First-principles data

When Y3BiS6 in C2/m is calculated with G₀W₀@r2SCAN, the bandgap calculated with G0W0 is 2.91 eV.
We ran G₀W₀@r2SCAN on CsMgScSe3 in Cmcm, No. 63 and found that its bandgap calculated with G0W0 is 3.56 eV.
When Li2TlCa4InO8 in I4mm, No. 107 (against: TiO2) is calculated with G₀W₀@r2SCAN, the bandgap calculated with G0W0 is 1.17 eV.
When RbScW2O8 in P2/c, No. 13 is calculated with G₀W₀@r2SCAN, the bandgap calculated with G0W0 is 5.34 eV.
We ran G₀W₀@r2SCAN on K4Ba8SbAs3O4 in Pm and found that its bandgap calculated with G0W0 is 1.65 eV.
When BeP2 in C2/c, No. 15 is calculated with G₀W₀@r2SCAN, the bandgap calculated with G0W0 is 1.78 eV.
We ran G₀W₀@r2SCAN on Ca2BiSbO6 in P21/c, No. 14 and found that its bandgap calculated with G0W0 is 4.05 eV.
When SnBr2F2 in I4/mmm, No. 139 is calculated with G₀W₀@r2SCAN, the bandgap calculated with G0W0 is 4.06 eV.